With r2SCAN+rVV10, we obtain for Ca₃Ni [No. 63] a single-crystal elastic constant C44 of 10.5 GPa, a single-crystal elastic constant C55 of 18.7 GPa and a single-crystal elastic constant C66 of 15.2 GPa.

With r2SCAN+rVV10, we obtain for Zr3Te4 [C2/m] a single-crystal elastic constant C44 of 45.1 GPa, a single-crystal elastic constant C55 of 31.2 GPa, a single-crystal elastic constant C66 of 41.9 GPa, a single-crystal elastic constant C15 of -14.9 GPa, a single-crystal elastic constant C25 of 10.9 GPa and a single-crystal elastic constant C35 of 14.6 GPa.